Task: estimate the PBEsol result for AgCuTlInS$_4$ (space group #82).
Answer: bulk modulus K 66 GPa

Q: What does LDA give for Na2ZnO2 (space group I4/mmm)?
A: The cell volume per atom is 13.3 A^3/atom.